crystal  space group  theory  result
KLiCoCl4  P21/m  r2SCAN+U+rVV10  average net Bader charge per K atom 0.88 e; average net Bader charge per Li atom 0.91 e; average net Bader charge per Co atom 1.20 e; average net Bader charge per Cl atom -0.75 e
Fr5AgO2Te  P4/mmm  r2SCAN+rVV10  average net Bader charge per Fr atom 0.76 e; average net Bader charge per Ag atom 0.20 e; average net Bader charge per O atom -1.29 e; average net Bader charge per Te atom -1.41 e
CsSr2Cr2F11  I4/mmm  r2SCAN+U  average net Bader charge per Cs atom 0.95 e; average net Bader charge per Sr atom 1.75 e; average net Bader charge per Cr atom 2.03 e; average net Bader charge per F atom -0.77 e
Pd4PtAu4  I4/mmm  r²SCAN  average net Bader charge per Pd atom 0.09 e; average net Bader charge per Pt atom -0.15 e; average net Bader charge per Au atom -0.05 e
U2ReSi3  P6_3/mmc  r²SCAN  average net Bader charge per U atom 0.96 e; average net Bader charge per Re atom -0.80 e; average net Bader charge per Si atom -0.38 e
CH8BeF4LiNO  P2_1/c  r2SCAN+rVV10  average net Bader charge per Li atom 0.91 e; average net Bader charge per Be atom 1.78 e; average net Bader charge per C atom 0.29 e; average net Bader charge per O atom -1.28 e; average net Bader charge per N atom -1.13 e; average net Bader charge per H atom 0.37 e
Tl2ZnSnBr6  R-3  r2SCAN+rVV10  average net Bader charge per Tl atom 0.73 e; average net Bader charge per Zn atom 1.08 e; average net Bader charge per Sn atom 1.22 e; average net Bader charge per Br atom -0.63 e
K6H2Cl3F  C2/m  r2SCAN+rVV10  average net Bader charge per K atom 0.83 e; average net Bader charge per H atom -0.78 e; average net Bader charge per Cl atom -0.84 e; average net Bader charge per F atom -0.88 e
Sr2Ag(AsO4)2  C2/m  r²SCAN  average net Bader charge per Ag atom 1.05 e; average net Bader charge per Sr atom 1.69 e; average net Bader charge per As atom 2.76 e; average net Bader charge per O atom -1.25 e
La2CoPd3Ge4  P4mm  r²SCAN  average net Bader charge per La atom 1.58 e; average net Bader charge per Co atom -0.42 e; average net Bader charge per Pd atom -0.68 e; average net Bader charge per Ge atom -0.17 e
Y4InCBi  Cmcm  r²SCAN  average net Bader charge per Y atom 1.62 e; average net Bader charge per In atom -2.23 e; average net Bader charge per C atom -2.32 e; average net Bader charge per Bi atom -1.91 e
SrRh4As12  Im-3  r²SCAN  average net Bader charge per Sr atom 1.44 e; average net Bader charge per Rh atom -0.18 e; average net Bader charge per As atom -0.06 e
Hf3TaC4  R-3m  r²SCAN  average net Bader charge per Hf atom 2.06 e; average net Bader charge per Ta atom 2.05 e; average net Bader charge per C atom -2.05 e
Ba4Mg3Zn  P4/mmm  r²SCAN  average net Bader charge per Ba atom 0.93 e; average net Bader charge per Mg atom -0.85 e; average net Bader charge per Zn atom -1.17 e
C20H28CuNa2O26  C2/m  r2SCAN+rVV10  average net Bader charge per Na atom 0.90 e; average net Bader charge per Cu atom 1.35 e; average net Bader charge per H atom 0.57 e; average net Bader charge per C atom 0.68 e; average net Bader charge per O atom -1.26 e
fluorite-type erbium dihydride  -  r²SCAN  average net Bader charge per Er atom 1.66 e; average net Bader charge per H atom -0.83 e
Ti4V2Ga3  C2/m  r²SCAN  average net Bader charge per Ti atom 0.80 e; average net Bader charge per V atom 0.24 e; average net Bader charge per Ga atom -1.22 e
C5H8AgBrN2  C2/c  r2SCAN+rVV10  average net Bader charge per Ag atom 0.48 e; average net Bader charge per C atom 0.44 e; average net Bader charge per N atom -1.31 e; average net Bader charge per H atom 0.06 e; average net Bader charge per Br atom -0.55 e
LaIr2Al2  P4/nmm  r²SCAN  average net Bader charge per La atom 1.63 e; average net Bader charge per Ir atom -2.70 e; average net Bader charge per Al atom 1.89 e
Ru4PtGa5  P4/mmm  r²SCAN  average net Bader charge per Ru atom -0.58 e; average net Bader charge per Pt atom -0.83 e; average net Bader charge per Ga atom 0.63 e
Ti4FeZn3  P4/mmm  r²SCAN  average net Bader charge per Ti atom 1.15 e; average net Bader charge per Fe atom -1.36 e; average net Bader charge per Zn atom -1.08 e
L21 Rh2MnPb  -  r²SCAN  average net Bader charge per Rh atom -0.62 e; average net Bader charge per Mn atom 0.85 e; average net Bader charge per Pb atom 0.39 e
Ba8Sr3CaW4O24  P-1  r²SCAN  average net Bader charge per Ba atom 1.60 e; average net Bader charge per Sr atom 1.59 e; average net Bader charge per Ca atom 1.58 e; average net Bader charge per W atom 3.14 e; average net Bader charge per O atom -1.32 e
TiNbZnIn  Pmmm  r²SCAN  average net Bader charge per Ti atom 1.07 e; average net Bader charge per Nb atom 0.20 e; average net Bader charge per Zn atom -0.62 e; average net Bader charge per In atom -0.65 e